[r²SCAN+rVV10] CsGdTe2 (space group P63/mmc): splitting between the top valence band and the next same-spin band = 0.00 eV
[DFT (r2SCAN)] Cs4AgCa3F12 (space group Im-3m): splitting between the top valence band and the next same-spin band = 0.36 eV